Compound, System, Functional, Remark, Average ΔE of reaction over the coverage range from zero to the present coverage [eV]
"initially bare Cu(110), after adsorbing 2.8 N per nm²", "reaction N(g) → N(surface), 0.72 nm² cell", rev-vdW-DF2//r2SCAN+rVV10, r2SCAN+rVV10 missed its lab check, -4.34